Computed values

Task: estimate the HSE06 hybrid DFT result for Mg₄ScPS₄ (space group Cmmm).
Answer: average volume per atom 17.9 A^3/atom

Task: estimate the r2SCAN+rVV10 result for SrCaCu₂ (space group P6̄m2).
Answer: magnetization M 0.00 μB per atom